Computed values

DFT-r2SCAN run on trigonal MgScZrN₃ in P3₁12 finished: volume = 11.4 Å³ per atom
r2SCAN+rVV10 run on tetragonal La₂InO₂ in I4/mmm finished: calculated VBM–CBM gap = 0.20 eV
DFT-r2SCAN run on monoclinic GaTa₂Te₂ in C2/m finished: E_f = -0.33 eV/atom
r2SCAN+rVV10 run on Ruddlesden–Popper SrPr₂Al₂O₇ (remark: 4f moments left out) finished: net spin moment = 0.00 μB per atom
DFT-r2SCAN run on cubic RhAlGe in F4̄3m finished: net spin moment = 0.00 μB per atom
r2SCAN+rVV10 run on trigonal Cd₂Al₄Cr₆Te₁₅ in P31m finished: exfoliation energy = 15.4 meV/Å²
DFT-HSE06 run on SrCu2O2 in I41/amd finished: calculated VBM–CBM gap = 3.19 eV; vs measured: band gap 3.2 eV (p-type)
DFT-HSE06 run on triclinic LiSc₁₂(NH)(NH₂)₅F₃₀ in P1 finished: calculated VBM–CBM gap = 4.93 eV